| Crystal | Symmetry | Case | Method | Ballistic conductance per area (across the (0001) plane) [×10¹⁵ S/m²] | Ballistic conductance per area (across the (10-10) plane) [×10¹⁵ S/m²] | Ballistic conductance per area (across the (11-20) plane) [×10¹⁵ S/m²] | Ballistic conductance per area (across the (10-11) plane) [×10¹⁵ S/m²] |
|---|---|---|---|---|---|---|---|
| silver subfluoride (Ag2F) | P-3m1 | r2SCAN structure | r2SCAN | 0.159 | 0.386 | 0.394 | 0.361 |